| formula | symmetry | system | theory | remark | result |
|---|---|---|---|---|---|
| CaPd2GeSi | I4mm | (100) surface, 8.4 Å film | PBEsol | - | surface energy 1.24 J m-2 |
| rhombohedral Th<sub>2</sub>Fe<sub>17</sub>H<sub>3</sub> | R-3m, No. 166 | Ta-on-Th substitution, 1 out of 4 | r²SCAN | - | DOS near E<sub>F</sub> (about ±0.4 eV) 0.602 states/eV per atom; spin polarisation of the electronic states near the Fermi level -39.67 %; total spin moment m<sub>s</sub> of the cell 77.21 μ_B; highest spin magnetic moment among all atomic sites 2.699 μ_B |
| hexagonal BaGa<sub>3</sub> | P6<sub>3</sub>/mmc, No. 194 | (10-11)-oriented surface, 7.3 Å thick layer | r2SCAN+D3(BJ) | - | work function Φ 3.36 eV |
| monoclinic Rb<sub>2</sub>Ag<sub>4</sub>S<sub>3</sub> | C2/m, No. 12 | Se-on-S substitution (site 2 of 3), 1 out of 12 | HSE06 | - | substitutional energy -0.13 eV |
| Zr6TiBi2 | P31m | neutral Zr-on-Bi antisite, 27-atom cell, from the pure elements | PET-MAD-S 1.6 (machine-learned potential) | - | defect formation enthalpy ΔH<sub>f</sub> 2.56 eV |
| rhombohedral Ca<sub>3</sub>TaNb<sub>3</sub>N<sub>8</sub> | R-3m, No. 166 | - | PET-MAD-S 1.6 (machine-learned potential) | - | c<sub>44</sub> 105.1 GPa; ν<sub>H</sub> 0.225 |
| tetragonal BaRh<sub>4</sub>Sn<sub>6</sub> | I-42m, No. 121 | (001)-oriented surface, 9.6 Å thick layer | r2SCAN+SOC | - | work function Φ 4.33 eV |
| K3Au3As2 | R-3m | - | sX-LDA | - | directionally averaged hole effective mass (harmonic mean) 0.574 m₀ |
| orthorhombic V<sub>2</sub>FeGa | Ama2, No. 40 | (110)-oriented surface, 7.5 Å thick layer | HSE06 | doubtful: it includes the strain energy of another functional's geometry | surface energy 2.47 J m-2 |
| monoclinic Cs<sub>2</sub>GeSb<sub>2</sub> | C2/c, No. 15 | In-on-Ge substitution, 1 out of 6 | r²SCAN | - | length of lattice vector a 10.86 Å; lattice constant b 15.49 Å; c 7.280 Å; average nearest-neighbor distance at the 4-coordinate dopant site 2.873 Å; atomic volume change ΔΩ/Ω<sub>0</sub> 1.064 % |
| orthorhombic TiRh<sub>6</sub>Al<sub>5</sub> | Cmmm, No. 65 | - | r²SCAN | - | enthalpy of formation -1.13 eV per atom |
| orthorhombic CoNi<sub>3</sub>Cu<sub>4</sub> | Fmm2, No. 42 | - | PBEsol+DMFT | - | maximum long-time d-shell magnetic moment in the paramagnetic phase 1.362 μ_B; maximum short-time (τ = 0) d-shell moment 1.729 μ_B; effective mass enhancement 3.534 |
| famatinite-type Cu<sub>3</sub>AsSe<sub>4</sub> | - | Br-on-Se substitution, 1 out of 16 | PBEsol | - | DOS near E<sub>F</sub> (about ±0.4 eV) 0.417 states/eV per atom |
| Nb2Sn3 | Cmce | (001) surface, 14.2 Å film | rev-vdW-DF2 | - | DOS near E<sub>F</sub> (about ±0.2 eV) 0.645 states/eV per atom |
| cubic ScNi | Pm-3m, No. 221 | (110)-oriented surface, 4.4 Å thick layer | r²SCAN | - | DOS near E<sub>F</sub> (about ±0.2 eV) 0.753 states/eV per atom |
| rhombohedral HfZrTi<sub>2</sub>N<sub>4</sub> | R-3m, No. 166 | - | r²SCAN | - | length of lattice vector a 3.125 Å; c 30.36 Å |